{"compound": "ZnO (P63mc) with Tl on 2.78% of the Zn sites (1.2×10²¹ cm⁻³)", "system": "periodic array of neutral dopants, at the undoped r2SCAN lattice, no spin-orbit coupling", "method": "HSE06 on r2SCAN geometries", "remark": "not checked against measurements; unreliable, as the coarse k-mesh may polarize the carriers falsely; its carriers are neither clearly free nor bound", "total magnetization per dopant atom [μ_B]": 1, "local magnetic moment of Tl [μ_B]": 0.24, "magnetic moment on the ligands of Tl [μ_B]": 0.43}
{"compound": "heavily lead-doped InAs (F-43m, 1.1×10²¹ dopant atoms/cm³ on 6.25% of the indium sites)", "system": "neutral dopant repeated periodically, cell clamped at the dopant-free r2SCAN+rVV10 lattice, SO coupling ignored", "method": "r2SCAN", "remark": "not checked against measurements; its carriers are neither clearly free nor bound", "total magnetization per dopant atom [μ_B]": 0.52, "local magnetic moment of Pb [μ_B]": 0.06, "magnetic moment on the ligands of Pb [μ_B]": 0.19}
{"compound": "cubic BN (F-43m) with a 1.56% Ge fraction on the N sublattice (1.3×10²¹ cm⁻³)", "system": "neutral impurities periodically arranged on sites of 3m symmetry, undoped crystal's r2SCAN cell dimensions, no spin-orbit interaction", "method": "TASK on r2SCAN geometries", "remark": "not checked against measurements; another form is close in energy, and other methods may prefer it", "total magnetization per dopant atom [μ_B]": 1, "local magnetic moment of Ge [μ_B]": 0.31, "magnetic moment on the ligands of Ge [μ_B]": 0.27}
{"compound": "SnO2 (P42/mnm) with V on 4.17% of the Sn sites (1.1×10²¹ cm⁻³)", "system": "periodic array of neutral dopants, at the undoped r2SCAN lattice, no spin-orbit coupling", "method": "r2SCAN", "remark": "not checked against measurements", "total magnetization per dopant atom [μ_B]": 1, "local magnetic moment of V [μ_B]": 1.01, "magnetic moment on the ligands of V [μ_B]": -0.12}
{"compound": "bulk Si (Fd-3m) containing Mg_Si defects at a site fraction of 1.56% (7.7×10²⁰ cm⁻³)", "system": "neutral dopants in a periodic supercell, undoped r2SCAN lattice parameters, without SOC", "method": "HSE06 on r2SCAN geometries", "remark": "not checked against measurements; its carriers are neither clearly free nor bound", "total magnetization per dopant atom [μ_B]": 2, "local magnetic moment of Mg [μ_B]": 0.06, "magnetic moment on the ligands of Mg [μ_B]": 0.42}
{"compound": "InAlP2 (P-4m2) with 6.25% O substitution for P (1.4×10²¹ cm⁻³)", "system": "ordered-alloy model without spin-orbit coupling, periodic arrangement of neutral dopant atoms, undoped bulk r2SCAN cell dimensions", "method": "HSE06 on r2SCAN geometries", "remark": "not checked against measurements", "total magnetization per dopant atom [μ_B]": 1, "local magnetic moment of O [μ_B]": 0.07, "magnetic moment on the ligands of O [μ_B]": 0.24}
{"compound": "HfS2, P-3m1 phase, with 11.1% of Hf replaced by V (1.7 × 10^21 cm^-3)", "system": "neutral dopants periodically arranged in the layered bulk, cell fixed to the undoped r2SCAN+rVV10 one, spin-orbit interaction omitted", "method": "TASK on r2SCAN+rVV10 geometries", "remark": "not checked against measurements", "total magnetization per dopant atom [μ_B]": 1, "local magnetic moment of V [μ_B]": 1.38, "magnetic moment on the ligands of V [μ_B]": -0.30}
{"compound": "bulk Si (Fd-3m) containing Cd_Si defects at a site fraction of 1.56% (7.7×10²⁰ cm⁻³)", "system": "neutral dopants in a periodic supercell, undoped r2SCAN lattice parameters, without SOC", "method": "r2SCAN", "remark": "not checked against measurements; its carriers are neither clearly free nor bound", "total magnetization per dopant atom [μ_B]": 1.39, "local magnetic moment of Cd [μ_B]": 0.12, "magnetic moment on the ligands of Cd [μ_B]": 0.25}
{"compound": "4H-SiC (P63mc) with Zn on 2.78% of the Si sites (1.3×10²¹ cm⁻³)", "system": "periodic array of neutral dopants, site beside 4 C (hexagonal), at the undoped r2SCAN lattice, site symmetry 3m, no spin-orbit coupling", "method": "HSE06 on r2SCAN geometries", "remark": "not checked against measurements; another form is close in energy, and other methods may prefer it", "total magnetization per dopant atom [μ_B]": 2, "local magnetic moment of Zn [μ_B]": 0.17, "magnetic moment on the ligands of Zn [μ_B]": 0.73}
{"compound": "2H-phase MoSe2 (P63/mmc) with 4.17% Fe-for-Mo substitution (dopant concentration 6.7×10²⁰ cm⁻³)", "system": "bulk van der Waals crystal, ordered neutral dopants, lattice fixed at undoped-host r2SCAN+rVV10 values, mm2 (C2v) site, without spin-orbit coupling", "method": "r2SCAN on r2SCAN+rVV10 geometries", "remark": "not checked against measurements; another form is close in energy, and other methods may prefer it", "total magnetization per dopant atom [μ_B]": 2, "local magnetic moment of Fe [μ_B]": 1.87, "magnetic moment on the ligands of Fe [μ_B]": -0.19}
{"compound": "β-Ga2O3:Ta (C2/m) with [Ta] = 3.2×10²¹ cm⁻³ (8.33% of the Ga sites)", "system": "neutral dopants periodically arranged on Cs sites with 6-fold oxygen coordination, undoped lattice constants from r2SCAN, SOC omitted", "method": "TASK on r2SCAN geometries", "remark": "not checked against measurements; dopant states pin the Fermi level, so the carrier count is an estimate", "total magnetization per dopant atom [μ_B]": 1.61, "local magnetic moment of Ta [μ_B]": 1.18, "magnetic moment on the ligands of Ta [μ_B]": -0.09}
{"compound": "2H-phase MoTe2 (P63/mmc) with 4.17% Ti-for-Mo substitution (dopant concentration 5.4×10²⁰ cm⁻³)", "system": "bulk van der Waals crystal, ordered neutral dopants, lattice fixed at undoped-host r2SCAN+rVV10 values, mm2 (C2v) site, without spin-orbit coupling", "method": "r2SCAN on r2SCAN+rVV10 geometries", "remark": "not checked against measurements; another form is close in energy, and other methods may prefer it; its carriers are neither clearly free nor bound", "total magnetization per dopant atom [μ_B]": 1.98, "local magnetic moment of Ti [μ_B]": 0.18, "magnetic moment on the ligands of Ti [μ_B]": -0.04}
{"compound": "heavily thallium-doped 3C-SiC (F-43m, doping concentration 1.5×10²¹ cm⁻³, 3.12% Si-site substitution)", "system": "neutral dopants on a regular lattice, r2SCAN cell of the dopant-free crystal, SOC off", "method": "HSE06 on r2SCAN geometries", "remark": "not checked against measurements; its carriers are neither clearly free nor bound", "total magnetization per dopant atom [μ_B]": 1, "local magnetic moment of Tl [μ_B]": 0.07, "magnetic moment on the ligands of Tl [μ_B]": 0.30}
{"compound": "2H-phase MoTe2 (P63/mmc) with 2.08% N-for-Te substitution (dopant concentration 5.4×10²⁰ cm⁻³)", "system": "neutral dopants periodically arranged in the layered bulk, cell fixed to the undoped r2SCAN+rVV10 one, spin-orbit interaction omitted", "method": "LAK on r2SCAN+rVV10 geometries", "remark": "not checked against measurements; its carriers are neither clearly free nor bound", "total magnetization per dopant atom [μ_B]": 0.94, "local magnetic moment of N [μ_B]": 0.12, "magnetic moment on the ligands of N [μ_B]": -0.12}
{"compound": "InAlP2 (P-4m2) with a substitutional Ge concentration of 3.4×10²⁰/cm³ (3.12% of In lattice sites)", "system": "ordered-alloy model without spin-orbit coupling, periodic arrangement of neutral dopant atoms, undoped bulk r2SCAN cell dimensions", "method": "LAK on r2SCAN geometries", "remark": "not checked against measurements", "total magnetization per dopant atom [μ_B]": 0.96, "local magnetic moment of Ge [μ_B]": 0.19, "magnetic moment on the ligands of Ge [μ_B]": 0.28}
{"compound": "bulk Si (Fd-3m) containing Mn_Si defects at a site fraction of 1.56% (7.7×10²⁰ cm⁻³)", "system": "neutral impurities periodically arranged on sites of -43m symmetry, undoped crystal's r2SCAN cell dimensions, no spin-orbit interaction", "method": "TASK on r2SCAN geometries", "remark": "not checked against measurements; its carriers are neither clearly free nor bound", "total magnetization per dopant atom [μ_B]": 3, "local magnetic moment of Mn [μ_B]": 3.77, "magnetic moment on the ligands of Mn [μ_B]": -0.42}
{"compound": "heavily oxygen-doped GaP (F-43m, 1.5×10²¹ dopant atoms/cm³ on 6.25% of the phosphorus sites)", "system": "neutral dopants in a periodic supercell, undoped r2SCAN lattice parameters, without SOC", "method": "TASK on r2SCAN geometries", "remark": "not checked against measurements", "total magnetization per dopant atom [μ_B]": 0.82, "local magnetic moment of O [μ_B]": -0.01, "magnetic moment on the ligands of O [μ_B]": 0.26}
{"compound": "4H-SiC (P63mc) with Mg on 1.56% of the C sites (7.6×10²⁰ cm⁻³)", "system": "periodic array of neutral dopants, site beside 4 Si (hexagonal), at the undoped r2SCAN lattice, site symmetry m, no spin-orbit coupling", "method": "TASK on r2SCAN geometries", "remark": "not checked against measurements; another form is close in energy, and other methods may prefer it", "total magnetization per dopant atom [μ_B]": 2, "local magnetic moment of Mg [μ_B]": 0.10, "magnetic moment on the ligands of Mg [μ_B]": 0.58}
{"compound": "heavily Ce-doped α-Ga2O3 (R-3c), [Ce] = 6.5×10²⁰ cm⁻³ (1.56% of Ga sites)", "system": "neutral dopants in a periodic supercell, undoped r2SCAN lattice parameters, without SOC", "method": "r2SCAN", "remark": "not checked against measurements; dopant states pin the Fermi level, so the carrier count is an estimate", "total magnetization per dopant atom [μ_B]": 0.88, "local magnetic moment of Ce [μ_B]": 0.79, "magnetic moment on the ligands of Ce [μ_B]": -0.03}
{"compound": "F-43m 3C-SiC with Mn impurities filling 3.12% of the C sites (N_Mn = 1.5×10²¹ cm⁻³)", "system": "periodic charge-neutral dopants, lattice of the undoped crystal from r2SCAN, site point group m, no spin-orbit coupling", "method": "r2SCAN", "remark": "not checked against measurements; another form is close in energy, and other methods may prefer it", "total magnetization per dopant atom [μ_B]": 1, "local magnetic moment of Mn [μ_B]": 1.18, "magnetic moment on the ligands of Mn [μ_B]": -0.11}
{"compound": "bulk Si (Fd-3m) containing Cd_Si defects at a site fraction of 0.781% (3.9×10²⁰ cm⁻³)", "system": "neutral dopants in a periodic supercell, undoped r2SCAN lattice parameters, without SOC", "method": "LAK on r2SCAN geometries", "remark": "not checked against measurements; its carriers are neither clearly free nor bound", "total magnetization per dopant atom [μ_B]": 1.97, "local magnetic moment of Cd [μ_B]": 0.19, "magnetic moment on the ligands of Cd [μ_B]": 0.38}
{"compound": "Zr-doped GaN (P63mc, 6.25% of Ga sites substituted, 2.7×10²¹ cm⁻³)", "system": "neutral dopants in a periodic supercell, undoped r2SCAN lattice parameters, without SOC", "method": "LAK on r2SCAN geometries", "remark": "not checked against measurements; dopant states pin the Fermi level, so the carrier count is an estimate", "total magnetization per dopant atom [μ_B]": 0.38, "local magnetic moment of Zr [μ_B]": 0.22, "magnetic moment on the ligands of Zr [μ_B]": -0.02}
{"compound": "F-43m 3C-SiC with Cd impurities filling 3.12% of the Si sites (N_Cd = 1.5×10²¹ cm⁻³)", "system": "neutral dopants in a periodic supercell, undoped r2SCAN lattice parameters, without SOC", "method": "HSE06 on r2SCAN geometries", "remark": "not checked against measurements", "total magnetization per dopant atom [μ_B]": 2, "local magnetic moment of Cd [μ_B]": 0.19, "magnetic moment on the ligands of Cd [μ_B]": 0.70}
{"compound": "InGaZnO4 (R3m) with V on 11.1% of the Ga sites (1.4×10²¹ cm⁻³)", "system": "crystal with Ga and Zn in separate layers, periodic array of neutral dopants, at the undoped r2SCAN lattice, site symmetry m, no spin-orbit coupling", "method": "TASK on r2SCAN geometries", "remark": "not checked against measurements; another form is close in energy, and other methods may prefer it", "total magnetization per dopant atom [μ_B]": 2, "local magnetic moment of V [μ_B]": 1.95, "magnetic moment on the ligands of V [μ_B]": -0.09}